TiZrMg2N4 [P2/m, no. 10], C substitutional on N (next to 3 Mg, 1 Ti and 2 Zr), 1 of 16 replaced; DFT (r2SCAN); lattice parameter a 5.385 Å; unit cell dimension b 3.130 Å; c-axis lattice parameter 5.412 Å; average of the 6 shortest interatomic distances from the doping site 2.219 Å; atomic volume change ΔΩ/Ω0 0.968 %